First-principles data

Calculations on P at the coincidence interface of Cu(111) with Ti(0001) (most stable site, one solute atom per 0.66 nm², matched at 4:3 surface cells, rotated by 30°, Ti strained by -0.6% and -0.6%) with r2SCAN (remark: an idealized interface, with no sites tried inside the Ti) yield a shortest P-Cu distance from the solute of 2.34 Å, a shortest P-Ti distance from the solute of 2.64 Å and a Voronoi volume of the P solute of 12.0 Å³.